Computed values

ωB97M-V//ωB97X-D3(BJ) run on product complex of the gas-phase ligand exchange Al(CH3CH(CH3)O)(CH3)2 + Zn(C2H5)2 → Al(C2H5)(CH3)2 + Zn(CH3CH(CH3)O)(C2H5), singlet (remark: not checked against measurements) finished: H(298 K) − ΣH(free reactants, 298 K) = -89.4 kJ/mol